Computed values

Compound; Space group; System; Functional; Remark; Result; experiment
PdNi5Se8; I-4m2; -; optB86b-vdW; -; electronic density of states near the Fermi level (within about 0.4 eV) 0.613 states/eV per atom; -
tetragonal CaCo4As2; P42/mnm; (100)-oriented surface, 14.4 Å film; DFT-PBEsol; -; γ_surf 1.79 J m⁻²; -
monoclinic TiMo3; P21/m; -; DFT-r2SCAN; -; E_f -0.14 eV per atom; -
tetragonal NiAl2O4; I41/amd; Mo-for-Al substitution, 1 in 8; DFT-PBEsol; doubtful; substitution energy E_sub 3.75 eV; -
TiNb2Si2; P4/mbm; Al substituting for Si, 1 in 12; DFT-PBEsol; -; electronic density of states near the Fermi level (within about 0.4 eV) 0.355 states/eV per atom; -
rhombohedral VB3; R-3m; (11-20)-oriented surface, 4.4 Å film; DFT-HSE06; -; theoretical band gap 0.00 eV; -
monoclinic Sr2SiO4; -; -; DFT (LDA); doubtful: it includes the strain energy of another functional's geometry; E_f -3.41 eV per atom; formation enthalpy -2329 kJ/mol (monoclinic)
tetragonal ScHfPt6; P4/mmm; neutral missing Pt atom (next to 4 Hf and 8 Pt), 32-atom cell, from the pure elements; MACE-MPA-0 (machine-learned potential); -; formation enthalpy 2.14 eV; -
tetragonal Sc2PdCu; P4/mmm; -; DFT-PBEsol; -; "electronic density of states near the Fermi level (within about 0.2 eV) 0.705 states/eV per atom; average Fermi velocity 4.902 10⁵ m/s"; -
orthorhombic Ga2Te5; Cmc21; free-standing 2D crystal, 1 layer; HSE06+D3; -; cleavage energy Ecl 0.21 J m⁻²; -
LaYBiTe; R3m; -; DFT-r2SCAN; -; "cell length a 4.538 Å; unit cell dimension c 22.18 Å; calculated density 7.105 g cm⁻³; mean NN distance 3.170 Å; minimum interatomic distance 3.136 Å"; -
tetragonal TaAs2; I4/mmm; (100)-oriented surface, 10.2 Å film; DFT-HSE06; -; electronic density of states near the Fermi level (within about 0.2 eV) 0.581 states/eV per atom; -